DFT results

Calculations on a surface Zn atom (bonded to 4 O; 1.8 Å below the surface's top heavy atom; one of 2 alike) of non-crystalline InGaZnO4 carrying 6.9 OH per nm² of surface with HSE06 ΔSCF on r2SCAN+rVV10 geometries (remark: its lab check passed, but had no case like this; one small patch, and a learned potential made the glass; the surface is metastable, as it has a lower form; its calibration, in a metal, may not carry over) yield a Zn 2p3/2 ionization potential (IP, relative to vacuum, aligned to one experimental line) of 1026.38 eV.